Computed values

We ran r2SCAN on cubic Ba₃Ca₁₂Nb₁₆O₄₈Rb in Fm3̄ and found that its net spin moment is 0.00 μB/atom.